Within PBEsol+DMFT, the (110) surface of Co-Pt-Ni compound CoPt₂Ni (Pmm2, No. 25) (4.3 Å thick film) is found to have a long-time d-shell moment in the paramagnet (maximum over sites) of 1.685 Bohr magnetons, a maximum instantaneous local moment of a d shell of 1.971 Bohr magnetons and a m*/m_band of 3.124.